Computed values

With r2SCAN with HSE06's shift, we obtain for a-In0.54Ga0.46O1.5 (remark: a learned potential made the glass) a refractive index at 633 nm of 2.036.
With r2SCAN with HSE06's shift, we obtain for a-In0.59Zn0.34Ga0.07O1.33 (remark: a learned potential made the glass) a refractive index at 633 nm of 2.125.
With r2SCAN with HSE06's shift, we obtain for a-Zn0.75Sn0.16In0.09O1.21 (remark: a learned potential made the glass) a refractive index at 633 nm of 2.087.
Calculations on a-C-H-Si (34 at.% H and 27 at.% Si, balance C, ρ = 1.795 g/cm³) with r2SCAN with HSE06's shift (remark: a learned potential made the glass; this method failed a lab check: refractive index) yield a refractive index at 633 nm of 2.088.